Computed values

[r2SCAN] La4Ge2As (space group I-42d): ⟨q_Bader⟩(La) = 1.38 e, ⟨q_Bader⟩(Ge) = -1.88 e, ⟨q_Bader⟩(As) = -1.77 e
[r2SCAN] NaCd2Zn2P3 (space group R-3m): minimum Zn–P interatomic distance = 2.36 Å, minimum Cd–P interatomic distance = 2.60 Å, minimum Na–P interatomic distance = 3.08 Å
[r²SCAN+U] CaNi2O4 (space group Pbcm): opposite-spin valence band edge below the VBM = 0.29 eV, width of the fully spin-polarized energy window above the CBM = 1.67 eV
[r2SCAN] Ba2Au2Al (space group C2/m): maximum ρλ over the transport axes = 58.6 ×10⁻¹⁶ Ω m²
[r2SCAN] Na2Hf(PO4)2 (space group P-3): minimum P–O interatomic distance = 1.50 Å, minimum Hf–O interatomic distance = 2.07 Å, minimum Na–O interatomic distance = 2.21 Å
[r2SCAN] Fe2NiPt3 (space group P4/mmm): ΔH_f = -0.27 eV atom⁻¹
[r²SCAN+U] K5FeO4 (space group Pbca): ΔE to next VB (same spin) = 0.00 eV
[r²SCAN+rVV10 shifted to the HSE06 gap] CsCuPSe3 (space group P21/c): calculated optical absorption onset relative to E_g = 0.39 eV, direct-transition absorption onset at α = 10 × 10⁴ cm⁻¹ = 3.28 eV, direct contribution to the absorption coefficient at 589 nm = 0.00 per μm, ideal PCE at 0.5 μm absorber thickness (direct transitions only) = 8.1 %
[r2SCAN] ordered MgGa3.75Al0.25 (space group P4/mmm): interband ε_2 at 3 eV = 6.6, interband ε_2 at 5 eV = 1.6
[r²SCAN+rVV10] K3TeF (space group Pm-3m): ΔH_f = -1.97 eV atom⁻¹
[r2SCAN] TaNi4Ga3 (space group R-3m): ⟨q_Bader⟩(Ta) = 1.25 e, ⟨q_Bader⟩(Ni) = -0.48 e, ⟨q_Bader⟩(Ga) = 0.23 e
[r²SCAN+rVV10 shifted to the HSE06 gap] Fr2TaBr6 (space group Fm-3m): direct contribution to the absorption coefficient at 589 nm = 0.00 per μm, ideal PCE at 0.5 μm absorber thickness (direct transitions only) = 9.9 %
[r2SCAN] YNi4B2 (space group P42/mnm): free-carrier plasma energy without interband screening = 3.95 eV, lowest principal unscreened plasma frequency = 2.71 eV, energy of the lowest-lying plasmon = 17.17 eV, −ε_1/ε_2 at 633 nm = 0.35, total solar absorptance of an opaque surface = 36 %, luminous transmittance of a 10 nm thick film = 23 %
[r2SCAN] La4CoAl (space group F-43m): electron occupation of the 5d subshell per lanthanum atom = 2.3, barycentre of the filled part of the La 5d band referenced to the Fermi energy = -1.41 eV, electron occupation of the 4f subshell per lanthanum atom = 0.2, barycentre of the filled part of the La 4f band referenced to the Fermi energy = -1.09 eV, electron occupation of the 3d subshell per cobalt atom = 7.9, barycentre of the filled part of the Co 3d band referenced to the Fermi energy = -1.57 eV
[r²SCAN+rVV10] CsCeBeSe4 (space group P21/m): saturation magnetisation μ_0M_s = 0.010 T, spin polarization at the Fermi level = 76 %
[r²SCAN+rVV10] FrLuCuS3 (space group Cmcm): principal EFG component V_zz at the Fr site = 20.7 ×10²¹ V/m², η_Q(Fr) = 0.28, principal EFG component V_zz at the Lu site = 7.26 ×10²¹ V/m², η_Q(Lu) = 0.47, magnitude of the Lu quadrupole coupling constant = 613 MHz, frequency of the uppermost Lu NQR line = 128 MHz